Calculated properties

| crystal | space group | case | functional | net spin moment of the cell [μB] | largest spin moment on one atom [μB] |
|---|---|---|---|---|---|
| PbC4O4 | I41/amd | neutral C vacancy (3-fold site), 36-atom cell | r2SCAN+rVV10 | 2 | 0.685 |
| SrBeAsH | P3m1 | H_i[0], 36-site supercell | r²SCAN | 1 | 0.172 |